{"formula": "Ga3PdPt2LaCa2", "sg": "Amm2", "case": "under 3 GPa", "xc": "WC", "density of states within about 0.2 eV of the Fermi energy [states/eV per atom]": 0.539}